Formula  Symmetry  Functional  Remark  Result
BaBi2  Cmcm  MACE-MPA-0 (machine-learned potential)  -  heat of formation -0.64 eV per atom
Cu₂ScZn  No. 123  BEEF-vdW  without LO-TO splitting  highest Γ-point phonon frequency 213 1/cm